DFT results

crystal & case & method & remark & isotropic hyperfine parameter a for ¹⁷O [MHz] & axial component of the ¹⁷O hyperfine tensor, (A∥ − A_iso)/2 [MHz] & quadrupolar coupling constant χ of oxygen-17 [MHz] & η & local spin population from Voronoi analysis [electrons] & s-projected spin magnetization within the atom's PAW sphere [electrons] \\
\hline
m-hafnium oxide & sulfur substituting for oxygen adjacent to carbon substituting for oxygen, charge -1, spin 1/2, on the O site with 4 Hf at a mean 2.20 Å and the O site with 3 Hf at a mean 2.08 Å, about C1 symmetry, nucleus: O with 3 Hf at 2.02 to 2.18 Å, 4.25 Å from the atom with the most spin & DFT-HSE06 & this charge is never the stable one & -5.48 & -1.91 & 0.68 & 0.79 & 0.011 & 0.001 \\